amorphous SiO<sub>2</sub> film on a β-Ga<sub>2</sub>O<sub>3</sub>(-201) substrate, O atom (bonded to 1 Si at 1.64 Å and 2 Ga at 2.04 to 2.08 Å; 1.3 Å into the β-Ga2O3 from the interface) in a stack | r2SCAN ΔSCF on HSE06 geometries (remark: atoms' shifts narrowly missed their lab check; one small model of the interface) | O 1s core-electron binding energy (CEBE) minus its mean inside the β-Ga<sub>2</sub>O<sub>3</sub> 0.74 eV
a-In–Ga–Zn–O with cation ratio In:Ga:Zn = 10:1:1, O atom (of those within 4 Å) whose 1s level changes most at an O vacancy holding two H (charge 0) | LAK ΔSCF on r2SCAN geometries (remark: not checked against measurements; a learned potential made the glass) | mean shift in O 1s core-electron binding energy (ΔCEBE) across 4 sites, measured from the oxygen average in the defect-free film -0.07 eV | E<sub>b</sub>(O 1s, lowest of 4 sites) − E<sub>b</sub>(O 1s, defect-free film mean) -0.70 eV | ΔBE(O 1s) relative to the O mean in the defect-free film (max of 4 sites) 0.36 eV | O 1s ΔBE spread (1σ over 4 sites) 0.45 eV
amorphous InZnO_x (In/Zn = 1/3), O atom (of a hydroxyl; neighbours Zn at 2.00 Å (which has 3 O), Zn at 2.02 Å (5 O), In at 2.16 Å (6 O); H at 1.010 Å; 1.01 Å from the defect) at interstitial H (charge -1; as a hydroxyl; nearest metals Zn at 2.3 Å, Zn at 2.4 Å, In at 2.7 Å, Zn at 2.7 Å and Zn at 2.8 Å) | LAK ΔSCF on r2SCAN geometries (remark: a learned potential made the glass; it may ionize in a larger cell; metals trap two of the electrons, and in HSE06 such forms are almost never as stable as charge +1; without the cell's charged background, about 0.2 eV higher per unit of positive charge) | E<sub>B</sub>(O 1s) − ⟨E<sub>B</sub>(O 1s, defect-free film)⟩ 0.56 eV
dried a-SiO<sub>2</sub> with strained, exposed Si atoms and 1.4 free OH groups per nm², O atom (bonded to C, and to Si of the surface) of intact adsorbed MeCHO, coverage 0.69 per nm² | r2SCAN ΔSCF on r2SCAN+rVV10 geometries (remark: not checked against measurements; one small patch, and a learned potential made the glass; the surface is metastable, as it has a lower form; at best metastable, as a reacted form is lower; less sure, as electrons probably drifted into a level that the hole pulls down) | core-level O 1s binding-energy shift (relative to O bonded to C in gaseous MeCHO) 2.19 eV | final-state (screening) part of the O 1s shift (relative to O bonded to C in gaseous MeCHO) -1.29 eV
amorphous HfO<sub>2</sub> capacitor with TaN(001) electrodes and 4.8 excess O atoms per nm², added O atom (bonded to 1 Ta at 1.99 Å and 2 Hf at 2.03 to 2.17 Å; 2.2 Å into the amorphous HfO2 from the electrode's outer plane) at interstitial O (2.2 Å into the amorphous HfO2 from the electrode's outer plane) in a stack | LAK ΔSCF on r2SCAN geometries (remark: atoms' shifts narrowly missed their lab check; one small model of the interface; the stack has a lower, rebuilt form; the shift's zero is unsure by a few tenths of an eV) | O 1s binding energy shift with respect to the average in defect-free amorphous HfO<sub>2</sub> at 3–5.5 Å from the metal -0.76 eV
amorphous InGaZnO4, O atom (neighbours Ga at 1.90 Å (which has 4 O), In at 2.11 Å (5 O), In at 2.13 Å (5 O); 2.66 Å from the defect) at an O vacancy holding one H (charge -1; as H on metal; the missing O was bonded to 1 In, 1 Ga and 1 Zn; nearest metals In at 1.8 Å, Zn at 1.9 Å, Ga at 2.1 Å, In at 2.7 Å and In at 3.5 Å) | r2SCAN ΔSCF (remark: not checked against measurements; a learned potential made the glass; it may ionize in a larger cell; metals trap two of the electrons, and in HSE06 such forms are almost never as stable as charge +1; without the cell's charged background, about 0.2 eV higher per unit of positive charge) | E<sub>B</sub>(O 1s) − ⟨E<sub>B</sub>(O 1s, defect-free film)⟩ 0.16 eV
a-In–Ga–Zn–O with cation ratio In:Ga:Zn = 1:4:1, O atom (neighbours Ga at 1.80 Å (which has 4 O), Ga at 1.92 Å (6 O), Ga at 1.93 Å (5 O)), defect-free, quenched sample 2 | HSE06 ΔSCF on r2SCAN geometries (remark: not checked against measurements; a learned potential made the glass) | E<sub>B</sub>(O 1s) − ⟨E<sub>B</sub>(O 1s, defect-free film)⟩ -0.41 eV
hydroxyl-covered monoclinic HfO<sub>2</sub>(-111) with OH densities of 2.3 nm⁻² (terminal) and 2.3 nm⁻² (bridging), O atom (bonded to C and Hf, and to Hf of the surface; one of 2 alike) of intact adsorbed Hf(OMe)4, coverage 0.76 per nm² | PBEsol ΔSCF on r2SCAN+rVV10 geometries (remark: not checked against measurements; a bond of the surface opens) | O 1s binding energy shift relative to O bonded to C and Hf in gas-phase Hf(OMe)4 -0.41 eV
amorphous Al2O3 on amorphous InGaZn4O7, O atom (bonded to 1 Al at 1.84 Å, 1 Zn at 2.04 Å and 2 In at 2.23 to 2.49 Å; 3.9 Å from the defect's centre; 0.2 Å into the amorphous InGaZn4O7 from the interface) at an O vacancy with added 2 F (charge 0; 0.9 Å into the amorphous Al2O3 from the interface) in a stack | r2SCAN ΔSCF on HSE06 geometries (remark: atoms' shifts narrowly missed their lab check; one small model of the interface) | defect-induced shift in the O 1s binding energy of the same atom 0.19 eV
zinc monoxide, missing Zn atom (VZn), charge -2, atom: O with 3 Zn at 1.88 to 1.89 Å, 2.2 Å from the defect | HSE06 ΔSCF on r2SCAN geometries (remark: such values missed their lab check) | binding-energy shift of the O 1s photoemission peak from its position in the defect-free material -1.91 eV
HfO<sub>2</sub> on Si(110) with an interfacial SiO<sub>2</sub> layer, O atom (bonded to 1 Si at 1.60 Å and 1 Hf at 1.95 Å with an angle of 172°; 1.6 Å into the amorphous HfO2 from the SiO2/HfO2 interface nearest the channel's lower face) in a stack | r2SCAN ΔSCF on HSE06 geometries (remark: atoms' shifts narrowly missed their lab check; one small model of the interface; includes this model's interface dipole) | O 1s core-electron binding-energy shift ΔE<sub>b</sub> against the interior average of the amorphous SiO<sub>2</sub> on the top face of the channel -1.27 eV
amorphous In-Zn oxide (In:Zn = 1:1), O atom (neighbours Zn at 1.98 Å (which has 4 O), Zn at 1.99 Å (4 O), In at 2.12 Å (6 O), In at 2.38 Å (6 O)), defect-free, quenched sample 3 | LAK ΔSCF on r2SCAN geometries (remark: not checked against measurements; a learned potential made the glass) | E<sub>B</sub>(O 1s) − ⟨E<sub>B</sub>(O 1s, defect-free film)⟩ -0.05 eV